We ran SevenNet-l3i5 (machine-learned potential) on a Ga substitutional on In (Ga_In) in InPd₇ [Fm-3m, no. 225] (sublattice concentration 1/4) and found that its substitutional energy is -0.18 eV. When a W substitutional on Ti (W_Ti) (site 1 of 3) in As₂C₂HfTi₃ [P3m1, no. 156] (sublattice concentration 1/12) is calculated with DFT-PBEsol, the substitutional energy is 1.14 eV. When C substituting for B in SrPt2B [P3212] (1 in 9) is calculated with mBEEF (remark: doubtful: it includes the strain energy of another functional's geometry), the substitutional energy is 1.60 eV. When a Zr substitutional on Zn (Zr_Zn) in B1 OZn (sublattice concentration 1/27) is calculated with optB88-vdW (remark: doubtful: it includes the strain energy of another functional's geometry), the substitutional energy is -2.65 eV. When a W substitutional on Y (W_Y) in AlB2-type B₂Y (sublattice concentration 1/18) is calculated with DFT-PBEsol (remark: doubtful), the substitutional energy is 0.32 eV. When a Se substitutional on B (Se_B) in B₂Nb₃ [P4/mbm, no. 127] (sublattice concentration 1/12) is calculated with DFT-HSE06, the substitutional energy is 1.44 eV. When a Zn substitutional on Al (Zn_Al) in Al₄CuNi₃ [Im-3m, no. 229] (sublattice concentration 1/16) is calculated with MACE-MPA-0 (machine-learned potential), the substitutional energy is 0.61 eV. When Ta substituting for Hf in HfFeZn4 [F-43m] (1 in 4) is calculated with PET-OMat-S (machine-learned potential), the substitutional energy is 1.30 eV. When a Bi substitutional on Te (Bi_Te) (site 2 of 4) in BaCu₆SeTe₆ [P2, no. 3] (sublattice concentration 1/12) is calculated with r²SCAN+SOC (remark: doubtful: it includes the strain energy of another functional's geometry), the substitutional energy is 0.98 eV. We ran optB88-vdW on Ga substituting for Al in TiCu2Al [Fm-3m] (1 in 8) (remark: doubtful: it includes the strain energy of another functional's geometry) and found that its substitutional energy is 0.42 eV. When a Te substitutional on S (Te_S) in CdS₂Se₂Zn₃ [P-4m2, no. 115] (sublattice concentration 1/8) is calculated with DFT (LDA) (remark: doubtful: it includes the strain energy of another functional's geometry), the substitutional energy is 1.08 eV. We ran DFT-PBEsol on a Nb substitutional on Ca (Nb_Ca) in davemaoite (CaO₃Si) [Pm-3m, no. 221] (sublattice concentration 1/8) and found that its substitutional energy is 7.99 eV.